Ga₂S₆Sr₃ (I4/mmm) / HSE06 / calculated band gap: 0.00 eV